Calculated properties

We ran r2SCAN on r2SCAN+rVV10 geometries on an O atom (bonded to 2 O) of intact adsorbed O3 on fluorinated m-HfO₂(-111) slab with 18.3 F atoms per nm² of surface (coverage 0.76 × 10¹⁴ cm⁻²) (remark: the surface is metastable, as it has a lower form; less sure, as electrons probably drifted into a level that the hole pulls down) and found that its final-state Bader charge of O, including the core-hole charge is 0.14 e and its adsorbate Bader electron gain in the core-hole state (overstates charge transfer) is 0.72.